Simulation summary

formula  symmetry  case  theory  remark  top optical phonon [cm⁻¹]
TiMoGeC3  #156  on the lattice of TiMoSiC3  r²SCAN  without LO-TO splitting  814
Mg2Al2S3Te2  P-3m1  -  MACE-MPA-0+D3(BJ) (machine-learned potential)  without LO-TO splitting  546
Zr2TiS5Se  #8  -  rVV10  without LO-TO splitting  322
VCuNi  P-6m2  -  PET-OMat-S (machine-learned potential)  without LO-TO splitting  258
MgNi2In  #194  -  SevenNet-0 (machine-learned potential)  without LO-TO splitting  272
Ta3Mn3Ir3Al2Tl  #44  -2.25% biaxial strain in the (001) plane  r²SCAN  without LO-TO splitting  344
SnPbGe3Si3  Pm  -1% biaxial strain in the (001) plane  PET-OMAD-S (machine-learned potential)  without LO-TO splitting  385
CsCl-type RuAl  -  +4.5% shear strain between [001] and [110]  PET-MAD-S 1.6 (machine-learned potential)  without LO-TO splitting  354